First-principles data

1. rhombohedral Rh<sub>3</sub>FeO<sub>6</sub> (R3, No. 146): r2SCAN+U density 7.28 g/cc, ΔE vs. competing phases 23 meV/atom
2. SeS (P3221): r2SCAN+D4 density 3.49 g/cc, ΔE vs. competing phases 52 meV/atom; vs measured: SeS (phase not stated): density 3.056 g/cm³ (273 K)
3. cubic CuS (F-43m, No. 216): r2SCAN density 4.61 g/cc, ΔE vs. competing phases 15 meV/atom, crystal binding energy relative to isolated atoms 3.70 eV per atom, Fermi-level density of states 0.82 per eV per atom; vs measured: CuS (P63/mmc): cohesive energy 670.2 kJ/mol (298 K); CuS (hexagonal, P63/mmc): density 4.6 g/cm³ (298 K)
4. hexagonal TaCaB<sub>4</sub> (P6/mmm, No. 191): r2SCAN density 7.06 g/cc, ΔE vs. competing phases -9 meV/atom, crystal binding energy relative to isolated atoms 6.40 eV per atom, Fermi-level density of states 0.30 per eV per atom
5. cubic InNb<sub>6</sub>As (F4<sub>1</sub>32, No. 210): r2SCAN+rVV10 density 8.77 g/cc, ΔE vs. competing phases 56 meV/atom, crystal binding energy relative to isolated atoms 6.01 eV per atom, Fermi-level density of states 1.27 per eV per atom
6. orthorhombic Sn<sub>4</sub>Bi<sub>4</sub>BaO<sub>15</sub> (Cmc2<sub>1</sub>, No. 36): r2SCAN density 8.14 g/cc, ΔE vs. competing phases 68 meV/atom, crystal binding energy relative to isolated atoms 4.49 eV per atom
7. Ba6ThO8 (Fm-3m): r2SCAN density 5.93 g/cc, ΔE vs. competing phases 32 meV/atom, crystal binding energy relative to isolated atoms 5.75 eV per atom
8. orthorhombic AlGe<sub>3</sub>O<sub>8</sub> (Cmmm, No. 65): r2SCAN+rVV10 density 5.58 g/cc, ΔE vs. competing phases 78 meV/atom, crystal binding energy relative to isolated atoms 5.26 eV per atom, Fermi-level density of states 0.31 per eV per atom
9. monoclinic ScHO (P2<sub>1</sub>/c, No. 14): r2SCAN+rVV10 density 3.12 g/cc, ΔE vs. competing phases 57 meV/atom, crystal binding energy relative to isolated atoms 5.53 eV per atom
10. monoclinic FeIrSb₅Te (C2/m): PBEsol density 8.52 g/cc, ΔE vs. competing phases 7 meV/atom, Fermi-level density of states 0.00 per eV per atom
11. tetragonal Y<sub>2</sub>Si<sub>2</sub>O<sub>7</sub> (P4<sub>1</sub>2<sub>1</sub>2, No. 92): r2SCAN density 4.29 g/cc, ΔE vs. competing phases 6 meV/atom, crystal binding energy relative to isolated atoms 6.91 eV per atom; vs measured: Y2Si2O7 (keiviite, monoclinic, thortveitite group, C2/m): density 4.05 g/cm³
12. NbMoO4 (P-421m): r2SCAN+U density 5.83 g/cc, ΔE vs. competing phases 17 meV/atom
13. rhombohedral Sb<sub>3</sub>AsO<sub>6</sub> (R-3m, No. 166): r2SCAN+rVV10 density 5.31 g/cc, ΔE vs. competing phases 9 meV/atom, crystal binding energy relative to isolated atoms 4.26 eV per atom
14. tetragonal SiTe<sub>4</sub> (P-4, No. 81): r2SCAN+rVV10 density 5.23 g/cc, ΔE vs. competing phases 102 meV/atom, crystal binding energy relative to isolated atoms 2.89 eV per atom
15. tetragonal SnSbAs (P4/nmm, No. 129): r2SCAN+rVV10 density 6.86 g/cc, ΔE vs. competing phases 73 meV/atom, crystal binding energy relative to isolated atoms 3.10 eV per atom, Fermi-level density of states 0.35 per eV per atom
16. monoclinic Ba<sub>2</sub>Si<sub>3</sub>O<sub>8</sub> (P2<sub>1</sub>, No. 4): r2SCAN density 3.96 g/cc, ΔE vs. competing phases 0 meV/atom, crystal binding energy relative to isolated atoms 6.34 eV per atom; vs measured: Ba2Si3O8 (phase not stated): density 3.93 g/cm³ (given as specific gravity)
17. orthorhombic AlNb<sub>2</sub>Ti<sub>3</sub> (Cmmm, No. 65): r2SCAN density 5.74 g/cc, crystal binding energy relative to isolated atoms 5.21 eV per atom, Fermi-level density of states 0.909 per eV per atom
18. Li3Au2Sn2 (P-4m2): r2SCAN density 8.24 g/cc, ΔE vs. competing phases -1 meV/atom, crystal binding energy relative to isolated atoms 3.08 eV per atom, Fermi-level density of states 0.31 per eV per atom
19. Hg3SeS2 (C2): r2SCAN density 7.84 g/cc, ΔE vs. competing phases 3 meV/atom, crystal binding energy relative to isolated atoms 1.87 eV per atom
20. TiRu4Si3 (I41/amd): r2SCAN density 8.74 g/cc, ΔE vs. competing phases 4 meV/atom, crystal binding energy relative to isolated atoms 6.28 eV per atom, Fermi-level density of states 0.04 per eV per atom
21. monoclinic Nb<sub>2</sub>Ta<sub>9</sub>HfC<sub>6</sub> (Cm, No. 8): r2SCAN density 13.60 g/cc, ΔE vs. competing phases 75 meV/atom, crystal binding energy relative to isolated atoms 8.20 eV per atom, Fermi-level density of states 0.37 per eV per atom
22. tetragonal OsMo<sub>4</sub>Si<sub>3</sub> (I4/mcm, No. 140): r2SCAN density 9.72 g/cc, ΔE vs. competing phases 70 meV/atom, crystal binding energy relative to isolated atoms 5.89 eV per atom, Fermi-level density of states 0.86 per eV per atom
23. orthorhombic CsNaY<sub>3</sub>O<sub>2</sub>F<sub>9</sub> (Ama2, No. 40): r2SCAN+rVV10 density 4.18 g/cc, ΔE vs. competing phases 57 meV/atom, crystal binding energy relative to isolated atoms 5.56 eV per atom
24. Pt2Cu5Be5 (P4/nmm): r2SCAN density 9.89 g/cc, ΔE vs. competing phases 22 meV/atom, crystal binding energy relative to isolated atoms 4.48 eV per atom, Fermi-level density of states 0.29 per eV per atom